First-principles data

a (110) SrO/BaO superlattice in the rock-salt structure (period of 1 + 1 cation planes, relaxed to zero stress, P4mm symmetry, axes a_pc ≤ b_pc) was studied in LDA (remark: not checked against measurements; functionals disagree on how polar it is), where its avg. Sr polar shift ∥ a equals 0.000 Å, its average polar displacement of Sr along b equals 0.000 Å and its mean Sr polar displacement ⟨u_c⟩ equals 0.157 Å.